DFT results

monoclinic La$_{2}$Co$_{2}$Zn (space group C2/c); r2SCAN; absolute value of the nuclear quadrupole coupling constant of cobalt: 19.2 MHz; highest zero-field quadrupole resonance frequency of the Co nuclei: 3.74 MHz; principal component of the electric field gradient at the zinc site: -6.48 ×10²¹ V/m²; quadrupole asymmetry parameter for zinc: 0.04; absolute value of the nuclear quadrupole coupling constant of zinc: 19.1 MHz; highest zero-field quadrupole resonance frequency of the Zn nuclei: 5.73 MHz
K3I2Br (space group P-3m1); r2SCAN+rVV10; absolute value of the nuclear quadrupole coupling constant of bromine: 17.1 MHz; highest zero-field quadrupole resonance frequency of the Br nuclei: 8.54 MHz
rhombohedral CuGa$_{12}$Al$_{6}$ (space group R$\bar{3}$); r2SCAN; absolute value of the nuclear quadrupole coupling constant of aluminum: 3.84 MHz; highest zero-field quadrupole resonance frequency of the Al nuclei: 1.07 MHz
orthorhombic LaMgAl (space group Imma); r2SCAN; absolute value of the nuclear quadrupole coupling constant of magnesium: 1.87 MHz; highest zero-field quadrupole resonance frequency of the Mg nuclei: 0.542 MHz; principal component of the electric field gradient at the aluminum site: 1.97 ×10²¹ V/m²; quadrupole asymmetry parameter for aluminum: 0.07; absolute value of the nuclear quadrupole coupling constant of aluminum: 6.98 MHz; highest zero-field quadrupole resonance frequency of the Al nuclei: 2.09 MHz
tetragonal Sc$_{4}$ZrN$_{4}$ (space group I4/m); r2SCAN; absolute value of the nuclear quadrupole coupling constant of zirconium: 81.5 MHz; highest zero-field quadrupole resonance frequency of the Zr nuclei: 24.4 MHz; principal component of the electric field gradient at the nitrogen site: -0.67 ×10²¹ V/m²; quadrupole asymmetry parameter for nitrogen: 0.11; absolute value of the nuclear quadrupole coupling constant of nitrogen: 0.329 MHz; highest zero-field quadrupole resonance frequency of the N nuclei: 0.256 MHz
tetragonal Ti$_{9}$ZnAl$_{2}$ (space group P4/mmm); r2SCAN; absolute value of the nuclear quadrupole coupling constant of aluminum: 0.788 MHz; highest zero-field quadrupole resonance frequency of the Al nuclei: 0.236 MHz
LiBaMnO3 (space group Cmcm); r2SCAN+U; absolute value of the nuclear quadrupole coupling constant of barium: 110 MHz; highest zero-field quadrupole resonance frequency of the Ba nuclei: 55.1 MHz; principal component of the electric field gradient at the manganese site: -3.97 ×10²¹ V/m²; quadrupole asymmetry parameter for manganese: 0.34; absolute value of the nuclear quadrupole coupling constant of manganese: 31.7 MHz; highest zero-field quadrupole resonance frequency of the Mn nuclei: 9.30 MHz
orthorhombic Sr(HF$_{2}$)$_{2}$ (space group Fddd); r2SCAN; absolute value of the nuclear quadrupole coupling constant of hydrogen: 0.060 MHz; highest zero-field quadrupole resonance frequency of the H nuclei: 0.045 MHz; principal component of the electric field gradient at the fluorine site: 10.7 ×10²¹ V/m²; quadrupole asymmetry parameter for fluorine: 0.27